Within DFT-r2SCAN, AcTcPO (P4/nmm, No. 129) is found to have an interband imaginary permittivity ε″ at 3 eV of 6.9 and an interband imaginary permittivity ε″ at 5 eV of 4.6.
Within DFT-r2SCAN, AgBi2PtO6 (R3) is found to have an interband imaginary permittivity ε″ at 3 eV of 4.3 and an interband imaginary permittivity ε″ at 5 eV of 5.8.
Within DFT-r2SCAN, SrRh2Sn2 (P4/nmm) is found to have an interband imaginary permittivity ε″ at 3 eV of 7.0 and an interband imaginary permittivity ε″ at 5 eV of 5.6.
the Mg-Au-Zn compound Mg₆AuZn₅ (P2/m, No. 10) was studied in DFT-r2SCAN, where its interband imaginary permittivity ε″ at 3 eV equals 8.3 and its interband imaginary permittivity ε″ at 5 eV equals 1.7.
the Cr-Ni-Ga compound Cr₂Ni₉Ga (P4/mmm, No. 123) was studied in DFT-r2SCAN, where its interband imaginary permittivity ε″ at 0.5 eV equals 88, its interband imaginary permittivity ε″ at 0.75 eV equals 64, its interband imaginary permittivity ε″ at 1 eV equals 52, its interband imaginary permittivity ε″ at 1.25 eV equals 50, its interband imaginary permittivity ε″ at 1.5 eV equals 49 and its interband imaginary permittivity ε″ at 2 eV equals 32.
Within DFT-r2SCAN, Sc₂RhPt₃Si₄ (scandium rhodium platinum silicide) (P4̄m2, No. 115) is found to have an interband imaginary permittivity ε″ at 0.5 eV of 30, an interband imaginary permittivity ε″ at 0.75 eV of 17, an interband imaginary permittivity ε″ at 1 eV of 17, an interband imaginary permittivity ε″ at 1.25 eV of 23, an interband imaginary permittivity ε″ at 1.5 eV of 21 and an interband imaginary permittivity ε″ at 2 eV of 15.
the La-Y-Cu compound LaYCu₄ (Immm, No. 71) was studied in DFT-r2SCAN, where its interband imaginary permittivity ε″ at 0.5 eV equals 94, its interband imaginary permittivity ε″ at 0.75 eV equals 76, its interband imaginary permittivity ε″ at 1 eV equals 46, its interband imaginary permittivity ε″ at 1.25 eV equals 30, its interband imaginary permittivity ε″ at 1.5 eV equals 19 and its interband imaginary permittivity ε″ at 2 eV equals 7.2.
Within r2SCAN+rVV10, PtVSe5 (Cmcm) is found to have an interband imaginary permittivity ε″ at 0.5 eV of 27, an interband imaginary permittivity ε″ at 0.75 eV of 22, an interband imaginary permittivity ε″ at 1 eV of 20, an interband imaginary permittivity ε″ at 1.25 eV of 19, an interband imaginary permittivity ε″ at 1.5 eV of 18 and an interband imaginary permittivity ε″ at 2 eV of 13.
Within DFT-r2SCAN, Li3SmBi2 (P-3m1) is found to have an interband imaginary permittivity ε″ at 0.5 eV of 0.26, an interband imaginary permittivity ε″ at 0.75 eV of 0.06, an interband imaginary permittivity ε″ at 1 eV of 2.3, an interband imaginary permittivity ε″ at 1.25 eV of 7.6, an interband imaginary permittivity ε″ at 1.5 eV of 17 and an interband imaginary permittivity ε″ at 2 eV of 15.
the Sc-Pd-In compound Sc₅Pd₆In (Immm, No. 71) was studied in DFT-r2SCAN, where its interband imaginary permittivity ε″ at 0.5 eV equals 107, its interband imaginary permittivity ε″ at 0.75 eV equals 47, its interband imaginary permittivity ε″ at 1 eV equals 23, its interband imaginary permittivity ε″ at 1.25 eV equals 13, its interband imaginary permittivity ε″ at 1.5 eV equals 9.5 and its interband imaginary permittivity ε″ at 2 eV equals 6.2.
Within DFT-r2SCAN, CuSi (copper silicide) (Immm, No. 71) is found to have an interband imaginary permittivity ε″ at 3 eV of 11 and an interband imaginary permittivity ε″ at 5 eV of 12.
Within r2SCAN+rVV10, Sc₂Po₃ (C2/m, No. 12) is found to have an interband imaginary permittivity ε″ at 3 eV of 10 and an interband imaginary permittivity ε″ at 5 eV of 7.8.